Calculated properties

Crystal	Space group	Case	measured	Theory	Remark	Result
CuAlCr4S8	I-4m2	Ni substituting for Cr, 1 in 8	-	DFT-PBE	doubtful	net spin magnetisation per cell 20 μ_B
HfTi2N3 (hafnium titanium nitride)	I4/mmm	-	-	DFT-PBE	doubtful: it includes the strain energy of another functional's geometry	formation enthalpy -1.7 eV atom⁻¹
tungsten mononitride(10-10) slab	P63mc	7.5-Å-thick slab	-	optB88-vdW	doubtful: it includes the strain energy of another functional's geometry	surface energy 1.6 J m⁻²
Fe-Co compound Fe2Co3	C2/m	(001)-oriented surface, 11.9-Å-thick slab	-	DFT-PBEsol	-	average nearest-neighbor distance ⟨dNN⟩ 2.394 angstrom; geometric slab thickness excluding atomic radii 10.67 angstrom; minimum nearest-neighbour distance 2.313 angstrom
Al2InAsSb2(11-20) slab	P3m1	8.7-Å-thick slab	-	WC	doubtful: it includes the strain energy of another functional's geometry	surface energy 0.5 J m⁻²
Hf3Ge2	P4/mbm	neutral B interstitial, 30-atom cell, Hf-rich	-	DFT-r2SCAN	doubtful: it includes the strain energy of another functional's geometry	formation enthalpy -0.2 eV
yttrium orthoniobate(001) slab	P2/c	7.9-Å-thick slab	-	DFT-r2SCAN	-	ionization potential 7.5 eV
vanadium disilicide	-	(0001) surface slab, approximately 8 Å thick, with W on the outermost V sites	-	DFT-r2SCAN	-	density of electronic states g(E) within roughly 0.2 eV on either side of the Fermi level 0.492 states/eV per atom
lead dibromide	P3m1	neutral vacant Br site (Vac_Br) (site 2 of 6), 36-atom supercell, Br-rich conditions	-	DFT (LDA)	doubtful: it includes the strain energy of another functional's geometry	formation enthalpy 3.3 eV
Ge3SiO8	C2/m	Bi-for-Ge substitution (Bi_Ge) (site 1 of 2), on 1 of 9 sublattice sites	-	DFT-PBE	doubtful: it includes the strain energy of another functional's geometry	ΔE_sub 4.4 eV
β-disilver selenide	-	Te-for-Se substitution (Te_Se), on 1 of 8 sublattice sites	-	DFT-PBEsol	-	computed energy gap between occupied and unoccupied states 0.000 eV
rutile titanium(IV) oxide	P42/mnm	-	band gap = 3.0 eV (rutile, bulk)	DFT-PBE	-	computed energy band gap 1.9 eV
K3AgCr2O8	P-3m1	-	-	DFT-r2SCAN	doubtful: it includes the strain energy of another functional's geometry	formation enthalpy -1.9 eV atom⁻¹
W2S3Te	Pmc21	two-dimensional crystal, 1-layer slab	-	LDA+SOC	doubtful	ionization potential 4.9 eV
Cd4Se3Te	Cm	-	-	HSE06@PBE	-	computed energy band gap 1.1 eV
IrNiSi2 (iridium nickel silicide)	Pmn21	-	-	DFT (LDA)	-	density of electronic states g(E) within roughly 0.2 eV on either side of the Fermi level 0.175 states/eV per atom